First-principles data

## MgHgSe$_{2}$ (space group Cm, monoclinic)
r²SCAN + SOC results
remark: The undoped crystal's own electrons and holes change the coefficient by 10 μV/K or more up to 10¹⁸ per cm³ at 900 K, and the second set's often at heavier doping and lower temperature too. Those values hang on the gap, and on giving electrons and holes the same relaxation time. r2SCAN usually makes a gap too narrow. HSE06 gives these bands a gap of 1.43 eV
intrinsic carrier conc. (T = 600 K): 1.2e+15 cm⁻³
intrinsic carrier conc. (T = 900 K): 6.6e+16 cm⁻³